Computed values

We ran r²SCAN+rVV10 on the Li_Rh^0 defect (14-fold site) in BiLi2Rh4Zr (R-3m) (32-atom cell, μi = μi(pure element)) (remark: doubtful: it includes the strain energy of another functional's geometry) and found that its defect formation enthalpy ΔHf is 0.41 eV.
When a (110) slab of Be3O4Zn (Amm2) (3.9 Å thick) is calculated with SevenNet-0 (machine-learned potential), the surface energy σ is 0.98 J/m2.
When alpha-Ta2C (P-3m1) is calculated with LDA, the D(E) averaged from about 0.2 eV below to about 0.2 eV above EF is 0.239 states/eV per atom and the Fermi velocity averaged over the Fermi surface is 4.304 10⁵ m/s.
When a (001) slab of CoPtSi2 (P21) (9.4 Å thick) is calculated with PBEsol, the E_vac − EF is 5.08 eV.